Calculated properties

1. WF6 on the fluorinated β-Ga2O3(010) surface carrying 2.9 terminal and 8.7 bridging F atoms per nm², coverage 0.73 per nm², intact: r²SCAN+rVV10 (remark: the surface is metastable, as it has a lower form) deformation energy of the surface 0.83 eV, adsorbate distortion energy 1.79 eV, interaction energy of the deformed adsorbate and surface -3.72 eV, E_ads,nl (nonlocal dispersion part of the adsorption energy) -0.39 eV
2. wurtzite beryllium oxide, Be-site Ga, charge +1: DFT (r2SCAN) off-centre shift of gallium relative to the lattice site 0.02 Å
3. the gas-phase ligand exchange SiH2I2 + SiH3N(CH3)2 → SiHI2N(CH3)2 + SiH4: r²SCAN-D4//ωB97X-D3(BJ) (remark: not checked against measurements) H(products) − H(reactants) at 298 K -29.2 kJ/mol
4. amorphous In-Ga-Zn-O (In:Ga:Zn = 5:1:6), Ga atom (bonded to 4 O; 3.36 Å from the defect) at interstitial H (charge +1; as a hydroxyl; nearest metals Zn at 2.6 Å, Ga at 2.7 Å, Zn at 2.8 Å, Zn at 2.8 Å and In at 2.9 Å): DFT (r2SCAN) (remark: such values missed their lab check; a learned potential made the glass) gallium-71 quadrupolar coupling C_Q -17.5 MHz, asymmetry parameter of the nuclear quadrupole interaction 0.67
5. bare C54-phase TiSi2(001), surface Ti atom (bonded to 8 Si, and to F of the adsorbate; level with the adsorbate-free surface's top heavy atom) beside intact adsorbed HF, coverage 0.64 per nm²: PBEsol ΔSCF on r²SCAN+rVV10 geometries (remark: its lab check passed, but had no case like this; the thin slab distorts; the surface is metastable, as it has a lower form) Ti 2p3/2 core-level shift with respect to the substrate line 0.60 eV
6. wurtzite-structure AlN containing 25 at.% beryllium and 25 at.% germanium relative to total cations, stress-free, one quasi-random Al24Be12Ge12N48 cell: DFT (LDA) clamped static relative permittivity perpendicular to the c axis 9.36, c-axis static dielectric constant, strain-clamped 10.57
7. baddeleyite (zirconia), H at an interstitial site paired with a vacancy on the O sublattice, charge +1, at a 3-fold site of O, C1 symmetry, local vibrational mode: the highest of 2: DFT (r2SCAN) (remark: the H fills the vacancy) harmonic frequency shift on replacing the defect's hydrogen with deuterium -371.9 cm-1, harmonic isotopic frequency ratio ω_H/ωD (D substituted for the H atom of the defect) 1.393
8. wurtzite Al0.75Sc0.25N with Ti on 8.33% of the cation sites and C on 8.33% of the anion sites, stress-free, one quasi-random Al32Sc12Ti4C4N44 cell: DFT-PBEsol (remark: the same calculation in r2SCAN+rVV10 missed its lab check) ε∞ (E ⊥ c) 5.86, ion-clamped dielectric constant parallel to c 6.40
9. gaseous SnCl3(OSiMe3)⁺, doublet, cation of: trichloro(trimethylsiloxo)tin: ωB97X-D3(BJ) Hirshfeld atomic charge of Sn 0.68 e, min. signed Hirshfeld charge on one Cl atom -0.10 e, maximum Cl partial atomic charge (Hirshfeld) -0.07 e, Hirshfeld charge on the trimethylsiloxo ligand 0.59 e, unpaired spin population on tin from Hirshfeld analysis 0.00, Hirshfeld spin density on each chlorine atom 0.00
10. MoCl5 on TiN(111) capped by 1 ML O in the N lattice sites of the next layer, coverage 1.08 per nm², intact: r²SCAN+rVV10 (remark: an idealized termination; a bond of the surface opens) length of the shortest adsorbate-to-surface Cl-Ti bond 2.36 Å, largest Mo-Cl bond length change upon adsorption 0.287 Å
11. interstitial-type H defect near the boundary of non-crystalline ZrO2 on non-crystalline SiO2, 1.3 Å into the amorphous SiO2 from interface 1, bonded to 1 O at charge +1, bonded to 1 Si at charge -1: DFT (r2SCAN) (remark: one site in one model; a metastable level in HSE06; the H stays a proton, with its electrons on the stack's own atoms; its depth differs with its charge; the same calculation in HSE06 missed its lab check) (0/-1) charge transition level above the VBM of amorphous ZrO2 1.46 eV
12. polar o-phase of ZrO2 (Pca2_1) with Ge substituting 3.12% of the cations and 3.12% of the O sites left vacant without charge compensation, stress-free, one quasi-random Zr31GeO62 cell: r²SCAN+rVV10 (remark: not checked against measurements) computed Eg (counting any defect levels) 2.1 eV
13. neutral Si–Ge bond hydrolysis in SiH2(OH)–GeH3 (SiGe cluster model) in water, 3 further explicit waters, in pure water, associative path: ωB97M-V/C-PCM//B3LYP-D4 (remark: this method missed its lab check; the change with temperature is unreliable; ωB97M-V's barriers for Ge and SiGe are far above those from measured etch rates) log10 of the Eyring rate constant per bond (s⁻¹) in pure water at 80 °C -2.9, log10 of the Eyring rate constant per bond (s⁻¹) in pure water at 160 °C -1.5
14. gaseous [MgMe2]2: PBE0-D3(BJ) dipole moment 0.02 D, E(HOMO) -6.64 eV, computed HOMO-LUMO separation 5.90 eV, ZPE 362.7 kJ/mol, standard absolute molar entropy, 298 K 486 J/(mol K), wavenumber of the strongest IR-active mode in the harmonic approximation 581 cm-1
15. Zr atom dissolved interstitially in amorphous Ta2N, relaxed from the largest voids, mean over sites: RPBE on r²SCAN geometries (remark: the same calculation in r2SCAN missed its lab check; a learned potential made the glass; other atoms move most in some hops; the glass settled further at some sites; single hops understate the barrier to diffusion) minimum single-hop barrier 2.26 eV, solution energy at the easiest hop's saddle against bulk Zr 1.71 eV
16. PH3 on unpassivated GaN(10-10), coverage 1.01 per nm², intact: r²SCAN+rVV10 length of the shortest adsorbate-to-surface P-Ga bond 2.49 Å, largest P-H bond length change upon adsorption -0.015 Å
17. F-covered amorphous Al2O3 (7.2 F atoms/nm²), ligand transfer F* + HCl → Cl* + HF, which hands Cl to a top Al atom (originally bonded to 2 O and 2 F), 1.11 nm² cell: rev-vdW-DF2//r²SCAN+rVV10 (remark: r2SCAN+rVV10 missed its lab check on barriers; a lower path may exist; one patch of a glass that a learned potential made; the barrier may be largely the molecule's release from another site; the surface is metastable, as it has a lower form) intrinsic activation energy (relative to the adsorbed reactant) 0.71 eV, transition-state energy relative to the separated reactants 0.17 eV, Ea,rev (from the adsorbed products) 0.32 eV, highest overall barrier between any state and a later state, with the desorption step counted 0.78 eV
18. c-silicon, substitutional S paired with substitutional B, charge 0, spin 1/2, about C3v symmetry, nucleus: S with 3 Si at 2.32 to 2.33 Å, part of the defect, 3.06 Å from the atom with the most spin: r²SCAN on HSE06 geometries (remark: probably depends on the cell's size; the isotropic part lacks core polarization) isotropic hyperfine parameter a for ³³S 143 MHz, dipolar part T of the ³³S hyperfine tensor (A∥ = A_iso + 2T) -0.33 MHz
19. perovskite SrHfO3 with 1 V_Sr + 1 V_O per 8 f.u., lowest arrangement found, stress-free, space group Pm: DFT-PBEsol (remark: not checked against measurements) frequency of the lowest optical mode at Γ in the 38-atom cell without LO-TO splitting 38 cm-1, highest zone-centre optical phonon frequency in the 38-atom cell without LO-TO splitting 844 cm-1
20. B at the Σ13 (510)[001] symmetric tilt grain boundary in bcc Mo, interstitial, 1.32 solute atoms per nm²: LAK + Landauer transport (remark: the same calculation in r2SCAN missed its lab check on pure metals' clean boundaries; may not be converged) segregation-induced change in GB specific resistance -0.062 fΩ m², area-normalized resistance 0.563 fΩ m², mean electron reflectivity 40.2 %, Landauer conductance per unit cross-sectional area 0.7137 ×10¹⁵ S/m²
21. PbTi2C MAX phase, (10-11) top surface, current in that plane and perpendicular to [-12-10], single crystal with fully diffuse surfaces: r²SCAN + a Boltzmann size-effect model (remark: not checked against measurements; its bulk resistivity comes from a calculation that missed its lab check) resistivity of a 5 nm wide square wire at 295 K 120 micro-ohm cm, resistivity of a 10 nm wide square wire at 295 K 87.9 micro-ohm cm, resistivity of a 20 nm wide square wire at 295 K 71.3 micro-ohm cm
22. AlCl3 adsorbed on fluorinated anatase TiO2(001), with 4.7 terminal F per nm², coverage 0.78 per nm², intact: r²SCAN+rVV10 (remark: the real surface's reconstruction is left out) sum of the net atomic Bader charges over the adsorbate 0.35 e, vacuum level shift ΔE_vac due to adsorption 0.06 eV
23. wurtzite Al0.75Sc0.25N with Hf on 2.08% of the cation sites and C on 2.08% of the anion sites, stress-free, one quasi-random Al35Sc12HfCN47 cell, single domain: DFT-PBEsol (remark: not checked against measurements) elastic tensor component C11 309 GPa, elastic tensor component C12 148 GPa, elastic tensor component C13 129 GPa, elastic tensor component C33 210 GPa, elastic tensor component C44 99 GPa
24. orthorhombic dinickel silicide (Pnma), site-exchange disorder, long-range order parameter 0.51, where 1 is ordered and 0 random, atoms at rest, averaged over directions: LDA + Kubo-Greenwood on PBEsol geometries (remark: not checked against measurements; the lattice partly rebuilt itself on relaxing; a cell changed shape, which a film might not allow) residual resistivity ρ0 82.2 micro-ohm cm
25. hydroxylated monoclinic HfO2(-111) surface (2.3 terminal OH/nm², 2.3 bridging OH/nm²), Si atom (in C8H11O2Si; bonded to 2 O and C, and to 2 O of the surface) of the adsorbed product of the step O-H* + SiPh(OMe)3 → O-SiPh(OMe)2* + MeOH, coverage 0.76 per nm²: PBEsol ΔSCF on r²SCAN+rVV10 geometries (remark: not checked against measurements; the product may have lower forms) core-level Si 2p3/2 binding-energy shift (relative to Si bonded to 3 O and C in gaseous SiPh(OMe)3) -0.46 eV
26. reaction of Ti(N(CH3)2)2Cl2* with Al(CH3)3* to form Ti(N(CH3)2)2Cl* and Al(CH3)3Cl* on Al-terminated Al3Ti(110): optB88-vdW//rev-vdW-DF2 (remark: the same calculation in rev-vdW-DF2 missed its lab check; only an estimate, as no saddle converged) activation energy Ea (reference: reactants adsorbed separately) 0.69 eV
27. gas-phase reaction IrBr → Ir + Br: a collision-limit estimate on ωB97M(2)//PBE0-D3(BJ) (remark: not checked against measurements; spin-orbit coupling is treated only roughly) log10 of an upper bound on the high-pressure rate constant in s⁻¹ at 200 °C -17.9, log10 of an upper bound on the high-pressure rate constant in s⁻¹ at 300 °C -12.2, log10 of an upper bound on the high-pressure rate constant in s⁻¹ at 400 °C -8.1
28. reaction RuF* → Ru* + F* on Ru(0001) precovered with 7.9 SiF per nm², 1.02 nm² cell: r²SCAN+rVV10//rev-vdW-DF2 (remark: the same calculation in rev-vdW-DF2 missed its lab check on clean surfaces' barriers; the layer rearranges into a lower form than its reference; the layer has a lower arrangement that the search missed; the barrier may be too high, as the path starts above the reactants' lowest state; counts from the reactant's rearranged layer; the top may be too high, as its layer is in a higher form than the reactant's; the search may have missed a lower arrangement of the layer; a lower path, on which other bonds change too, may exist) forward barrier Ea,fwd, referenced to the adsorbed reactant 1.91 eV
29. dissociation of adsorbed TiBr4 into adsorbed TiBr3 and an adsorbed Br atom on Al-terminated γ-TiAl(110): harmonic transition-state theory on rev-vdW-DF2 (remark: this method missed its lab check on barriers) log10 of the forward rate constant in s⁻¹ at 200 °C 9.0, log10 of the forward rate constant in s⁻¹ at 300 °C 9.7, log10 of the forward rate constant in s⁻¹ at 400 °C 10.2, log10 of the site-normalized backward rate constant in s⁻¹ at unit coverages, 300 °C 11.1, log10 of the reactive uptake coefficient per gas-surface collision at T = 300 °C 0.0
30. first transition state in the aqueous oxidation of the Si-Si bond of Si(SiH3)F2-SiH3 (a cluster model of silicon) by H2O2 with NH3, 3 further explicit waters, etchant at 1 mol/L, its parts already together, multistep oxidation; at this point: Si-O forms and H transfer: B3LYP-D4/C-PCM Si-Si bond distance (bond to the leaving group) 2.344 Å, absolute value of the imaginary frequency 141 cm-1, forming Si–O bond distance 2.301 Å, ∠(forming bond, bond to LG) 82 deg
31. gaseous PtF, name: platinum monofluoride: ωB97M-V//ωB97X-D3(BJ) (remark: not checked against measurements; unsure, as CCSD(T) disagrees; includes a large, rough spin-orbit shift) anion vertical detachment energy 1.99 eV
32. intermediate state in Si-O bond cleavage by HCl(aq) in SiO2 modeled as the cluster Si(OSiH3)2F-OSiH3, 3 further explicit waters, etchant at 1 mol/L, its parts already together, associative path; at this point: adduct: ωB97M-V/SMD//B3LYP-D4 WBI of the Si–O bond to the leaving group 0.68, intrinsic atomic orbital partial charge on the central silicon atom 1.83 e, IAO charge q(O) of the leaving atom -0.99 e, Wiberg bond order of the new Si–Cl bond 0.47